Simulation summary

Q: What does rev-vdW-DF2//r2SCAN+rVV10 give for the reaction O-WCl4* + BH3 → O-WHCl3* + BH2Cl (ligand swap with a co-reactant; following O-H* + WCl5 → O-WCl4* + HCl; the grafted W is bonded to one O and one OH of the surface) on OH-terminated α-cristobalite SiO2(101), 4.9 single SiOH/nm² (surface cell area 1.63 nm²) (remark: not checked against measurements)?
A: The adsorption energy before reaction (negative if bound) is -0.94 eV, the reaction energy (from the separated reactants to the separated products) is 0.09 eV, the reaction energy (from the separated reactants to the separated products, at the best site found) is 0.06 eV, the reaction energy (from the separated reactants to the adsorbed products, before desorption) is -0.65 eV and the desorption energy of the gaseous product is 0.74 eV.